First-principles data

MgCdSSe in P3m1, -0.5% biaxial strain in the (0001) plane by DFT (LDA) → strain energy 0.382 meV/atom, half-trace of the in-plane stress tensor (compression negative) -0.463 GPa
Li2NaN9 in #12 by SevenNet-l3i5 (machine-learned potential) → volume per atom 13 Å³ per atom